{"formula": "Si2ON2", "sg": "Cmc21", "case": "C on Si's site, with the pure elements as reservoirs", "xc": "HSE", "remark": "not checked against measurements", "formation energy with Fermi level in mid gap [eV]": 6.02, "most stable charge with Fermi level in mid gap [e]": 0.00, "formation energy with Fermi level at valence band top (charge 0) [eV]": 6.02, "formation energy with Fermi level at valence band top (charge -2) [eV]": 16.43}
{"formula": "sapphire (Al2O3)", "case": "Li incorporated on the Al sublattice", "xc": "r2SCAN with HSE06 band edges + a polaron self-interaction correction", "remark": "the host's gap may be too narrow", "transition level above valence band (-1/-2) [eV]": 2.43, "transition level below conduction band (-1/-2) [eV]": 5.68}
{"formula": "AbA-CaC-stacked bilayer of Janus H-WSTe (S-W-Te, bottom to top) on WSe2", "case": "stacking notation starts at the bottom, capitals mark anions, common in-plane lattice imposed on the layers", "xc": "r2SCAN+rVV10", "remark": "not checked against measurements", "energy relative to AbA BcB stacking [meV per unit cell]": 6.03, "interlayer spacing between the facing atomic planes [Å]": 3.175, "electrostatic potential step (vacuum above minus below) [mV]": 1470.0, "interlayer shear mode of rigid layers [cm-1]": 13.6, "interlayer breathing mode of rigid layers [cm-1]": 25.2, "electron transfer from the lower layer to the upper [×10¹² cm⁻²]": 0.22}
{"formula": "tetragonal rutile SnO2", "case": "W incorporated on the Sn sublattice, lowest-energy configuration for each charge state", "xc": "HSE", "remark": "not checked against measurements", "change in formation energy at a hydrostatic volume change of -1.5% (charge +2, Fermi level at the valence band top) [meV]": -75, "change in formation energy at a hydrostatic volume change of +1.5% (charge +2, Fermi level at the valence band top) [meV]": 69, "change in formation energy at -2% biaxial strain in the (001) plane (charge +2, Fermi level at the valence band top) [meV]": -131, "change in formation energy at +2% biaxial strain in the (001) plane (charge +2, Fermi level at the valence band top) [meV]": 69, "change in formation energy at -1% strain under uniaxial stress along [100] (charge +2, Fermi level at the valence band top) [meV]": -16, "change in formation energy at +1% strain under uniaxial stress along [100] (charge +2, Fermi level at the valence band top) [meV]": 7}
{"formula": "B atom in an interstitial site at the Σ11 (113) symmetric tilt grain boundary with tilt axis [1-10] in fluorite NiSi2", "case": "one solute per 0.72 nm² of boundary area", "xc": "r²SCAN", "remark": "not checked against measurements", "Rice-Wang change in the work of separation per solute atom (negative if embrittling) (solute at its most stable site on either fracture surface) [eV]": 0.06, "change in the work of separation per area (solute at its most stable site on either fracture surface) [J/m²]": 0.01, "free-surface segregation energy from an interstitial site in bulk NiSi2 (negative if bound) (solute at its most stable site on either fracture surface) [eV]": -3.13}
{"formula": "reaction cyclo[CCCHCHCHCH]* → CCHCHCHCHC* on Si-terminated C54-TiSi2(111)", "xc": "harmonic transition-state theory on r2SCAN+rVV10//rev-vdW-DF2", "remark": "the same calculation in rev-vdW-DF2 missed its lab check on barriers; the surface itself rearranges; a much lower path may exist", "log10 of the forward rate constant in s⁻¹ (200 °C)": -10.3, "log10 of the forward rate constant in s⁻¹ (300 °C)": -6.3, "log10 of the forward rate constant in s⁻¹ (400 °C)": -3.4, "log10 of the backward rate constant in s⁻¹ (300 °C)": 2.5}
{"formula": "the aqueous cleavage of the Si-N bond of Si(NH2)2(OH)-NHSiH3 (a cluster model of silicon nitride) by NH3", "case": "3 further explicit waters, etchant at 1 mol/L, associative path", "xc": "ωB97M-V/C-PCM//B3LYP-D4", "remark": "this method missed its lab check; in ωB97M-V/SMD it lies below a neighboring minimum, so is no barrier from that side", "Gibbs energy of the third transition state relative to the separated reactants (H transfer, 25 °C) [kJ/mol]": 97.1}
{"formula": "a-InGaZnO (In:Ga:Zn = 1:3:6)", "case": "O atom (bonded to 2 Ga and 2 Zn; 3.45 Å from the defect) at interstitial H (charge -1; as a hydroxyl; nearest metals Zn at 2.3 Å, Zn at 2.4 Å, Ga at 2.4 Å, Zn at 2.7 Å and Zn at 2.9 Å)", "xc": "LAK on r2SCAN geometries", "remark": "such values missed their lab check; a learned potential made the glass; metals trap two of the electrons, and in HSE06 such forms are almost never as stable as charge +1", "quadrupole coupling C_Q of ¹⁷O [MHz]": 1.90}